wurtzite AlN [P63mc], Sc on Al's site next to Zr on Al's site, charge -1, spin 1, about Cs symmetry, nucleus: Al with 4 N at 1.84 to 1.90 Å, 3.19 Å from the atom with the most spin, mean of 2 alike; r2SCAN on HSE06 geometries; quadrupole coupling eQVzz/h of ²⁷Al -2.91 MHz; net spin on the atom (in its Voronoi cell) 0.006 electrons
α-aluminum oxide, tantalum atom occupying an aluminum lattice site, charge +1, spin 1/2, about C1 symmetry, nucleus: Al with 6 O at 1.84 to 1.98 Å, 3.29 Å from the atom with the most spin; DFT-HSE06; quadrupole coupling eQVzz/h of ²⁷Al 2.40 MHz; field-gradient asymmetry η 0.62; net spin on the atom (in its Voronoi cell) 0.005 electrons; net s spin on the atom (in its PAW sphere) 0.002 electrons; net p spin on the atom (in its PAW sphere) 0.002 electrons; net d spin on the atom (in its PAW sphere) 0.001 electrons
HfO2 [Pca21], Al on Hf's site next to N on O's site, charge +1, spin 1/2, on the O site with 3 Hf at a mean 2.10 Å, about C1 symmetry, nucleus: Al with 4 O at 1.81 to 2.02 Å and 1 N at 1.93 Å, part of the defect, 1.93 Å from the atom with the most spin; r2SCAN on HSE06 geometries (remark: the electron may be partly the host's own); quadrupole coupling eQVzz/h of ²⁷Al -9.97 MHz; net spin on the atom (in its Voronoi cell) -0.006 electrons